Simulation summary

Within r2SCAN+rVV10, non-crystalline Si13Se50Te37 (remark: a learned potential made the glass) is found to have a mass density of 4.556 g/cm³, a Young's modulus of 15.1 GPa, an average coordination number Z of 2.31, an average bond distance of 2.482 angstrom and a ΔE_form of -0.0879 eV atom⁻¹.